| Formula | Case | Functional | Energy relative to the P63mc (form 1) structure [meV/atom] |
|---|---|---|---|
| 4H-zinc sulfide | started as P63mc (form 2) | MACE-MPA-0 (machine-learned potential) | 2.30 |
| moissanite-6H (silicon carbide) | started as P63mc (form 2) | non-SCC DFTB (tight binding) | 1.33 |